DFT results

| Formula | Case | Theory | Remark | Quadrupole coupling C_Q of ¹⁷O [MHz] | Field-gradient asymmetry η |
|---|---|---|---|---|---|
| non-crystalline Ga-Zn oxide of metal composition Ga:Zn = 2:1 | O atom (bonded to 2 Ga and 1 Zn at 1.81 to 1.95 Å) (the higher in coupling of 2 such), quenched sample no. 7, free of defects | r2SCAN meta-GGA | such values missed their lab check; a learned potential made the glass | 5.52 | 0.52 |